Task: estimate the PBEsol+SOC result for MoAlO₄ [Cmmm] (with the lattice vectors of MoInO₄).
Answer: magnetic moment per atom 0.17 μ_B/atom

Task: estimate the N12 result for Ti₆InSn [Pm3̄].
Answer: ΔHf -0.27 eV atom⁻¹

Q: What does r2SCAN give for Zn₂SnSiO₆ [R3] (under biaxial strain of +2.4% in the (112̄0) plane)?
A: The frequency of the lowest Γ-point optical mode (negative values denote imaginary frequencies) is 93.61 cm^-1, the mean clamped-ion dielectric constant is 4.122 and the polarization-averaged long-wavelength refractive index is 2.030.

Task: estimate the PBEsol result for MgZrZn₆ [P4/mmm].
Answer: electronic density of states near the Fermi level (within about 0.2 eV) 0.536 states/eV per atom

Q: What does PBEsol give for V₂WTa₂ [R3̄m]?
A: The bulk elastic modulus is 221 GPa.

Task: estimate the r2SCAN result for copper gallium diselenide [P3m1] (with the lattice vectors of CuInSe₂).
Answer: mean nearest-neighbour (NN) spacing 2.449 angstrom and average of the 4 shortest interatomic distances from the Ga site 2.543 angstrom

Q: What does LDA give for TiVMo₂N₂ [Imm2]?
A: The volume is 11.1 Å^3/atom.

Task: estimate the r2SCAN result for CdCN2 [I-42d].
Answer: crystal density 3.787 g/cc, mean nearest-neighbour (NN) spacing 1.467 angstrom, unit-cell edge length a 9.693 angstrom, lattice parameter c 5.691 angstrom and average of the 4 shortest interatomic distances from the Cd site 2.216 angstrom